Task: estimate the harmonic transition-state theory on rev-vdW-DF2 result for the reaction AlH(CH3)2Cl* + NiCl* → AlH(CH3)Cl* + Ni(CH3)Cl* on Al-terminated Ni2Al3(10-11) (remark: this method missed its lab check on barriers).
Answer: log10 of the forward rate constant in s⁻¹ (200 °C, per site at unit coverages) 3.9, log10 of the forward rate constant in s⁻¹ (300 °C, per site at unit coverages) 5.2, log10 of the forward rate constant in s⁻¹ (400 °C, per site at unit coverages) 6.2 and log10 of the backward rate constant in s⁻¹ (300 °C, per site at unit coverages) 4.0

Q: What does DFT-HSE06 give for Ca-doped wurtzite ZnS with Ca on 33.3% of cation sites (zero stress, one Zn$_{32}$Ca$_{16}$S$_{48}$ special quasirandom structure (SQS)) (remark: not checked against measurements)?
A: The static permittivity perpendicular to c (at fixed strain) is 8.44, the static permittivity along c (at fixed strain) is 10.30, the optical permittivity perpendicular to c is 4.52 and the optical permittivity along c is 4.61.

Task: estimate the DFT-r2SCAN result for C on Si's site next to interstitial Cl in diamond cubic Si in Fd-3m (net spin 1 μB at charge 0 and 0 μB at charge -1, in a metastable form at charge 0) (remark: it has rearranged away from the named sites; such values missed their lab check).
Answer: relaxation energy (charge 0, from the geometry of charge -1) 0.18 eV, Huang Rhys factor (charge 0, from the geometry of charge -1) 13, effective phonon energy (charge 0, along the 0/-1 configuration coordinate) 14 meV, relaxation energy (charge -1, from the geometry of charge 0) 0.20 eV, Huang Rhys factor (charge -1, from the geometry of charge 0) 12 and effective phonon energy (charge -1, along the 0/-1 configuration coordinate) 17 meV

Q: What does DFT-r2SCAN give for an O atom (neighbours Ga at 1.83 Å (which has 3 O), Ga at 1.88 Å (4 O), Zn at 2.01 Å (4 O); 1.74 Å from the defect) at an O vacancy (charge 0; the missing O was bonded to 1 In, 1 Ga and 1 Zn; nearest metals Zn at 2.1 Å, In at 2.3 Å, Ga at 2.5 Å, Ga at 2.6 Å and Zn at 3.2 Å) in non-crystalline In–Ga–Zn oxide with [In]:[Ga]:[Zn] = 3:2:1 (remark: not checked against measurements; a learned potential made the glass; with the core hole its sign may differ)?
A: The initial-state O 1s binding-energy shift (relative to its element's mean in the defect-free film) is 0.02 eV and the initial-state O 1s binding-energy shift (relative to the same atom without the defect) is -0.68 eV.

Task: estimate the rev-vdW-DF2//r²SCAN+rVV10 result for the reaction MoO2Cl2 → MoO2Cl* + Cl* (dissociative adsorption) on bare bixbyite In2O3(111) (1.78 nm² cell) (remark: not checked against measurements; the product has a lower form).
Answer: reaction energy (from the separated reactants to the product) -2.27 eV and reaction energy (from the separated reactants to the product, at the best site found) -2.55 eV

Q: What does HSE06 on r²SCAN geometries give for an O atom (bonded to 3 Ga at 1.84 to 1.92 Å) in amorphous form of Ga$_{2}$O$_{3}$ (undefected host, quenched structure no. 5) (remark: such values missed their lab check; a learned potential made the glass)?
A: The quadrupole coupling C_Q of ¹⁷O is 6.63 MHz.

Task: estimate the r²SCAN on HSE06 geometries result for a defect pair of a La substitutional on Al and an Y substitutional on Al (La$_{Al}$–Y$_{Al}$) in corundum (Al$_{2}$O$_{3}$) (charge +1, spin 1/2, about C1 symmetry, nucleus: Al with 6 O at 1.84 to 1.97 Å, 1.87 Å from the atom with the most spin) (remark: the isotropic part lacks core polarization).
Answer: isotropic ²⁷Al hyperfine coupling a -9.70 MHz and axial ²⁷Al hyperfine coupling b (A∥ = a + 2b) 0.60 MHz

Q: What does HSE06 on r²SCAN geometries give for a Ga atom (bonded to 4 O; 3.99 Å from the defect) at an O vacancy holding two H (charge +2; as one H on metal and a hydroxyl; the missing O was bonded to 2 In and 2 Zn; nearest metals In at 2.1 Å, In at 2.2 Å, Zn at 2.6 Å, Zn at 3.1 Å and Zn at 3.2 Å) in non-crystalline In–Ga–Zn oxide with [In]:[Ga]:[Zn] = 2:1:3 (remark: such values missed their lab check; a learned potential made the glass)?
A: The quadrupole coupling C_Q of ⁷¹Ga is -16.4 MHz.

Q: What does ωB97X-D3(BJ) give for the transition state of the gas-phase protolysis WOCl4 + PH3 → WO(PH2)Cl3 + HCl (singlet path)?
A: The magnitude of the imaginary frequency is 922 cm-1 and the total Hirshfeld charge on the first reactant's atoms is -0.14 e.

Task: estimate the r²SCAN with half a core hole result for an O atom (neighbours Ga at 1.84 Å (which has 4 O), Ga at 2.08 Å (5 O), In at 2.18 Å (6 O)) in non-crystalline In–Ga–Zn oxide with [In]:[Ga]:[Zn] = 1:3:2 (quenched structure 6, no defects, broadening of 1 eV, energy axis shifted so the ZnO peak matches experiment) (remark: not checked against measurements; a learned potential made the glass).
Answer: peak cross-section of the O K-edge absorption (1st of 2 peaks) 1.28 Mb and peak cross-section of the O K-edge absorption (2nd of 2 peaks) 0.89 Mb

Task: estimate the RPBE//rev-vdW-DF2 result for the reaction Ru(tmm)(CO)3* → Ru(CO)3* + tmm* on Ru(10-15) precovered with 11.8 H per nm² (1.69 nm² cell, tmm: trimethylenemethane) (remark: a ligand is bound by another atom than usual).
Answer: activation barrier from the adsorbed reactant 0.86 eV

Q: What does DFT-PBEsol give for CuBe in Pm$\bar{3}$m, #221 ((110)[1$\bar{1}$1] shear loading, all other σ$_{ij}$ = 0) (remark: the same calculation in r2SCAN missed its lab check)?
A: The ideal shear strength (first peak of the true stress) is 5.69 GPa.

Task: estimate the DD-PBE0 result for oxygen interstitial defect in amorphous In-Ga-Zn oxide of metal composition In:Ga:Zn = 2:1:2 (relative to (1/2)O$_{2}$ with E$_{F}$ at the CB minimum, site whose relaxed q = 0 state is a peroxy group, bonds in Å: first O to Zn 2.00 and In 2.14, second O to Zn 1.93 and In 2.27) (remark: a learned potential made the glass; not checked against measurements, and a related check on crystals missed; one site in one model; includes a lasting rearrangement of the glass).
Answer: formation energy (charge -2) -0.77 eV

Task: estimate the BEEF-vdW on rev-vdW-DF2 geometries result for an ordered monolayer of the carboxylic acid C7H5F9O2 (R-COOH → RCOO* + H*, R = 1H,1H,2H,2H-perfluorohexyl, H* on a surface anion) on bare wurtzite ZnO(10-10) (2.39 molecules per nm², 2 per cell) (remark: not checked against measurements).
Answer: reaction energy per molecule (from the uncoated surface and the gas, negative if favourable) -2.65 eV

Task: estimate the DD-PBE0 on HSE06 geometries result for a Ti substitutional on Hf (Ti$_{Hf}$) in polar orthorhombic HfO$_{2}$ in Pca2$_{1}$, #29 (charge +2, spin 1, about C1 symmetry, nucleus: Hf with 7 O at 2.10 to 2.22 Å, 3.26 Å from the atom with the most spin) (remark: hardly checked against measurements for such a metal; a lower, rearranged state exists; the electron may be partly the host's own; the isotropic part lacks core polarization).
Answer: isotropic ¹⁷⁷Hf hyperfine coupling a -6.83 MHz and axial ¹⁷⁷Hf hyperfine coupling b (A∥ = a + 2b) -0.27 MHz

Q: What does DFT-r2SCAN give for an In atom (bonded to 5 O; 3.59 Å from the defect) at an O vacancy (charge +2; the missing O was bonded to 2 In and 2 Ga; nearest metals Ga at 1.7 Å, Ga at 2.2 Å, In at 2.5 Å, In at 2.9 Å and Ga at 3.1 Å) in amorphous indium-gallium oxide (1:5 In:Ga) (remark: not checked against measurements; a learned potential made the glass; includes a lasting rearrangement of the glass; without the cell's charged background, about 0.2 eV higher per unit of positive charge; with the core hole its sign may differ)?
A: The initial-state In 1s binding-energy shift (relative to its element's mean in the defect-free film) is -0.41 eV and the initial-state In 1s binding-energy shift (relative to the same atom without the defect) is 0.18 eV.

Q: What does G0W0@ωB97X-D3(BJ)//ωB97X-D3(BJ) give for gaseous Co(acac)2 (name: bis(acetylacetonato)cobalt) (remark: not checked against measurements)?
A: The binding energy of occupied level 25 (counted from the highest, with levels of like energy grouped) is 14.2 eV, the binding energy of occupied level 26 (counted from the highest, with levels of like energy grouped) is 14.3 eV, the binding energy of occupied level 27 (counted from the highest, with levels of like energy grouped) is 14.5 eV, the binding energy of occupied level 28 (counted from the highest, with levels of like energy grouped) is 14.9 eV, the binding energy of occupied level 29 (counted from the highest, with levels of like energy grouped) is 15.0 eV and the binding energy of occupied level 30 (counted from the highest, with levels of like energy grouped) is 15.2 eV.

Task: estimate the DD-RSH-CAM result for N on P's site in GaAl3P4 in P-43m (an ordered alloy).
Answer: only stable charge 0.00 e

Task: estimate the DFT-r2SCAN result for an Ir substitutional on Zr (Ir$_{Zr}$) in m-ZrO$_{2}$ (net magnetization 1 μB (q = 0), 0 μB (q = -1)) (remark: the host also self-traps holes; from an extrapolated curve; such barriers missed their lab check, and real ones can be far lower).
Answer: classical capture barrier from the configuration-coordinate curves (hole capture at charge -1) 0.59 eV

Q: What does HSE06 ΔSCF on r²SCAN+rVV10 geometries give for a Si atom (in Cl2Si; bonded to 2 Cl, and to 2 O of the surface) of the adsorbed product of the step O-H* + O-SiCl3* → (O)2SiCl2* + HCl (earlier: SiCl4 binds at O-H and loses Cl as HCl) on α-cristobalite SiO2(101) with 4.9 single silanols per nm² (coverage 0.61 per nm²) (remark: not checked against measurements; the product may have lower forms)?
A: The core-level Si 2p3/2 binding-energy shift (relative to Si bonded to 4 Cl in gaseous SiCl4) is -0.56 eV.

Q: What does r²SCAN-D4/SMD//B3LYP-D4 give for the aqueous oxidation of the Ge-Ge bond of GeH(GeH3)(OH)-GeH3 (a cluster model of germanium) by H2O2 with NH3 (3 further explicit waters, etchant at 1 mol/L, its parts already together, one-step oxidation) (remark: this method missed its lab check; ωB97M-V's barriers for Ge and SiGe are far above those from measured etch rates)?
A: The Gibbs energy barrier at 25 °C (largest rise from the reactants or any minimum reached first) is 68.7 kJ/mol and the log10 of the Eyring rate per bond in s⁻¹ (25 °C, 1 mol/L of preassociated etchant) is 0.8.

Q: What does r²SCAN-D4//ωB97X-D3(BJ) give for the metathesis reaction WO$_{2}$Cl$_{2}$ + BBr$_{3}$ → WO$_{2}$BrCl + BBr$_{2}$Cl in the gas phase (remark: not checked against measurements)?
A: The transition-state enthalpy at 298 K (relative to the separated reactants, singlet path, step 2 of 2) is 25.2 kJ/mol.

Task: estimate the r²SCAN-D4//ωB97X-D3(BJ) result for the gas-phase dissociative electron attachment e⁻ + Ni(OH)(dmamp) → Ni(dmamp)⁻ + OH (dmamp: 1-dimethylamino-2-methyl-2-propoxo) (remark: not checked against measurements; a ground state's spin is unsure).
Answer: thermochemical threshold energy at 0 K 3.85 eV

Task: estimate the DFT-r2SCAN result for a Zn atom (bonded to 4 O at 1.98 to 2.02 Å) in amorphous Ga-Zn oxide (Ga:Zn = 5:1) (defect-free, quenched sample 8) (remark: such values missed their lab check; a learned potential made the glass).
Answer: quadrupole coupling C_Q of ⁶⁷Zn 16.9 MHz and field-gradient asymmetry η 0.81